{"formula": "ordered OsGe0.25Si0.75", "sg": "#146", "case": "+3% equibiaxial strain in (11-20)", "xc": "PBEsol", "strain energy [meV/atom]": 30.34, "average in-plane stress (tensile positive) [GPa]": 11.50}
{"formula": "Ba2Bi2O5", "sg": "P21/c", "case": "+2.4% biaxial strain in the (001) plane, other dimensions held", "xc": "PBE", "strain energy [meV/atom]": 8.077, "average in-plane stress (tensile positive) [GPa]": 2.849}
{"formula": "Nb2CS2", "case": "two-dimensional crystal, +3% uniaxial strain along the shortest lattice vector, other dimensions fixed", "xc": "PET-OMat-S (machine-learned potential)", "strain energy [meV/atom]": 9.940, "uniaxial membrane stress (negative in compression) [N/m]": 5.522}
{"formula": "TaBiBa2O6", "sg": "#148", "case": "+2% equibiaxial strain in (0001)", "xc": "PBEsol", "strain energy [meV/atom]": 9.322, "average in-plane stress (tensile positive) [GPa]": 4.686}
{"formula": "Ga3Hf5", "sg": "#193", "case": "-1.2% equibiaxial strain in (0001)", "xc": "PET-MAD-S 1.6 (machine-learned potential)", "strain energy [meV/atom]": 5.091, "average in-plane stress (tensile positive) [GPa]": -3.526}
{"formula": "half-Heusler CoTiAs", "case": "sheared by +3% between the [001] and [110] axes", "xc": "r²SCAN", "strain energy [meV/atom]": 4.160, "τ [GPa]": 3.071}
{"formula": "Co4GeSi3", "sg": "R3", "case": "-1.5% biaxial strain in the (0001) plane", "xc": "GFN1-xTB (tight binding)", "strain energy [meV/atom]": 4.306, "average in-plane stress (tensile positive) [GPa]": -4.139}
{"formula": "Sr3Ru2O7", "sg": "I4/mmm", "case": "-3% uniaxial strain along [110]", "xc": "SevenNet-0 (machine-learned potential)", "strain energy [meV/atom]": 4.649, "uniaxial stress (tension positive) [GPa]": -3.700}